* a-InGaZnO (In:Ga:Zn = 2:1:2), In atom (bonded to 6 O; 3.57 Å from the defect) at interstitial H (charge -1; as H on metal; nearest metals Ga at 1.7 Å, Ga at 1.8 Å, In at 2.7 Å, Zn at 3.0 Å and Ga at 3.3 Å): HSE06 on r2SCAN geometries (remark: such values missed their lab check, which had only other elements; a learned potential made the glass; usually not the lowest form at this charge) nuclear quadrupole interaction constant C_Q(¹¹⁵In) 180 MHz
* ligand redistribution RuCl₂(CO)₃(g) + BH₃(g) → RuHCl(CO)₃(g) + BH₂Cl(g): ωB97X-D3(BJ) distance between the Ru and Cl atoms of the reacting bond in the first reactant 2.31 Å, Mayer bond order of the first reactant's reacting ruthenium–chlorine bond 0.95, Hirshfeld charge of Ru in the first reactant 0.39 e, r(B-H) for the reacting bond of reactant 2 1.20 Å, B–H Mayer bond order in the second reactant (reacting bond) 0.98, charge on the boron centre in the second reactant by Hirshfeld partitioning 0.18 e
* surface decomposition of AlClF* to AlF* + Cl* on the Al termination of Al₃Ta(110): rev-vdW-DF2 stretched Al-Cl bond length in the TS geometry (bond breaking) 3.64 Å, ν_imag of the transition state (magnitude, slab frozen) 48 cm⁻¹, net Bader charge on the adsorbate in the activated complex -1.15 e, change in forward activation energy on including zero-point energy -0.02 eV
* the reaction Al(CH3)* → Al* + CH3* on Cu(111): RPBE//rev-vdW-DF2 (remark: this method puts whole depositions too far uphill) reaction energy for separately adsorbed reactants and products 1.59 eV
* HfCl3 adsorbed on Si-terminated HfSi(210) (axes b < c < a): RPBE//rev-vdW-DF2 (remark: the same calculation in rev-vdW-DF2 missed its lab check) adsorption energy E_ads (negative = bound) -2.64 eV, ΔEf (vs. Hf(s), HCl(g), H₂(g)) -5.40 eV
* dipolar dissociation (DD) channel e⁻ + HfOF → F⁻ + [HfO]⁺ + e⁻ (gas phase): PBE0-D3(BJ)//ωB97X-D3(BJ) (remark: not checked against measurements) thermochemical threshold at 0 K 10.40 eV
* reaction Ru(CH3C(O)CHC(CH2)O)(acac)(CO)2* → Ru(acac)(CO)2* + CH3C(O)CHC(CH2)O* on Ru(0001), acac: acetylacetonate: RPBE//rev-vdW-DF2 (remark: this method puts whole depositions too far uphill) reaction energy for separately adsorbed reactants and products -0.52 eV
* gaseous (CF3)2COH: ωB97M-V//ωB97X-D3(BJ) (remark: not checked against measurements) adiabatic electron affinity EA_ad 2.10 eV